Calculated properties

When L10 AuCu is calculated with DFT-r2SCAN, the density of electronic states at ε_F is 0.28 per eV per atom.
We ran r2SCAN+rVV10 on HfTiTe3 (space group P21/m) and found that its density of electronic states at ε_F is 0.42 per eV per atom.